Computed values

Crystal & Symmetry & Method & Remark & ΔE_f [eV atom⁻¹] & measured \\
\hline
Rb2RuClBr5 & I4mm & PET-OMat-S (machine-learned potential) & - & -1.16 & - \\
BiNbO4 & C2/c & GGA-PBEsol & - & -2.17 & - \\
Li2Mg2SbBi & P4mm & GGA-PBEsol & - & -0.44 & - \\
Ga4AlN5 & I-4 & GGA-PBEsol & - & -0.76 & - \\
MgTiZnPt & F-43m & AM05 & doubtful: it includes the strain energy of another functional's geometry & -0.55 & - \\
ZnSiSb2 & I-42d & rev-vdW-DF2 & - & 0.06 & - \\
NaCl-type MgSe & - & rVV10 & - & -1.24 & formation enthalpy -272.3 kJ/mol (rocksalt, 298 K) \\
Sn3Pb2S2Se3 & Imm2 & r²SCAN & - & -0.51 & - \\
In2GaAlN4 & Pm & HSE06 & doubtful & -0.37 & - \\
CaIn3Pd4 & Im-3m & PET-OMAD-S (machine-learned potential) & - & -0.60 & - \\
Pb2HgSeTe2 & P1 & AM05 & doubtful: it includes the strain energy of another functional's geometry & -0.29 & - \\
SrAl2Te4 & I422 & GGA-PBEsol & - & -0.81 & - \\
Sc2O2S & P-3m1 & r²SCAN & - & -3.35 & Sc2O2S (hexagonal, P63/mmc): formation enthalpy -1828 kJ/mol (298 K) \\
Cd2Pb2ZnSe5 & R3m & GGA-PBEsol & - & -0.44 & - \\
YTaB4 & P6/mmm & GGA-PBEsol & - & -0.81 & - \\
MgHgBe2Te4 & P3m1 & GGA-PBEsol & - & -0.33 & - \\
Ga3P2As & I-4m2 & SCAN & doubtful: it includes the strain energy of another functional's geometry & -0.42 & - \\
Li2TlNO4 & I-42m & RPA@r2SCAN & - & -0.90 & - \\
Ca2ScAuO6 & Fm-3m & RPA@r2SCAN & - & -2.15 & - \\
BiSbSeTe2 & C2/m & PBEsol+D3(BJ) & doubtful: it includes the strain energy of another functional's geometry & -0.19 & - \\
Ruddlesden-Popper Rb3Cd2Cl7 & - & PBEsol+SOC & doubtful: it includes the strain energy of another functional's geometry & -1.57 & - \\
Zr2NTe & P6_3/mmc & HSE06 & - & -1.30 & - \\
Li2Sr2PAs & P-6m2 & HSE06 & - & -1.12 & - \\
CsKTe & P4/nmm & GGA-PBEsol & - & -1.02 & - \\
Sc2HfN3 & Immm & HSE06 & - & -2.06 & - \\
Zr2HfN3 & Immm & LDA & doubtful: it includes the strain energy of another functional's geometry & -2.19 & - \\
V3S5Se & Cm & r²SCAN & doubtful: it includes the strain energy of another functional's geometry & -0.96 & - \\
RbCu3SSe & P3m1 & MS0 & - & -0.49 & - \\
ScLiSSe & R3m & r²SCAN & - & -1.90 & - \\
LaPt2PdSi2 & P-3m1 & AM05 & doubtful: it includes the strain energy of another functional's geometry & -1.00 & - \\
SrGaAlTe4 & P4/nbm & optB88-vdW & - & -0.88 & - \\
YHfCu & P4/nmm & r2SCAN+D3(BJ) & - & -0.09 & - \\